{"compound": "cubic BInTa₃", "space_group": "Pm3̄m", "method": "r²SCAN+SOC", "density of states within about 0.2 eV of the Fermi energy [states/eV per atom]": 0.916}
{"compound": "Sc3Ag2Zn", "space_group": "P4/mmm", "system": "on the lattice of Sc3Cu2Zn", "method": "DFT (PBEsol)", "wavenumber of the lowest-lying optical phonon at the Brillouin zone centre (negative if imaginary) [cm-1]": 94.12}
{"compound": "tetragonal Cd₂Se₂TeZn", "space_group": "I4̄m2", "method": "PET-OMat-S (machine-learned potential)", "wavenumber of the lowest-lying optical phonon at the Brillouin zone centre (negative if imaginary) [cm-1]": 34.35}
{"compound": "RaP2O6", "space_group": "P-31m", "method": "DSH", "calculated energy gap [eV]": 7.88}